First-principles data

When a sheet of PbSe is calculated with GGA-PBE, the E_vac − E_VBM is 4.48 eV.
We ran TPSS on CoAgCu₂Al₆ in P3m1, #156 and found that its DOS near E_F (about ±0.4 eV) is 0.223 states/eV per atom.
When a V_Sr× center in Sr₂HfTiO₆ in I4/m, #87 (30 atoms/cell) is calculated with GGA-PBEsol, the average displacement of first-nearest-neighbor atoms away from the defect site is 0.063 Å and the maximum change in position of a host atom is 0.331 Å.
When the (010) surface of Mg2CdHg2S2Te3 in Cm (4.4 Å film) is calculated with DFT-LDA, the computed direct gap E_g,dir is 2.013 eV.
When the (100) TiSnO₄ surface in I4̄m2, #119 (film thickness 3.8 Å) is calculated with DFT-LDA, the electron affinity is 5.10 eV.
We ran r²SCAN+rVV10 on a Fe_Co center in PdCoO₂ delafossite (1/7 substitution) and found that its DOS near E_F (about ±0.4 eV) is 0.195 states/eV per atom, its spin polarization around the Fermi energy is -7.31 %, its net magnetic moment of the simulation cell (spin only) is 4.908 Bohr magnetons and its largest single-site spin moment (m_max) is 3.809 Bohr magnetons.
When a V_Y× center in Y₃Au₃Sb₄ in I4̄3d, #220 (40-atom simulation cell, with respect to the elemental phases) is calculated with GGA-PBEsol, the energy of formation is 4.38 eV.
When Ag₁₂AlSiSb₂ in Fmm2, #42 is calculated with GGA-PBEsol, the crystallographic density D_x is 9.488 g/cm³, the average distance from each atom to its closest neighbor is 2.844 Å, the a-axis lattice constant is 9.326 Å, the b lattice parameter is 11.79 Å, the cell parameter along the c axis is 10.14 Å and the mean bond length at the Si site for 12-fold coordination is 2.883 Å.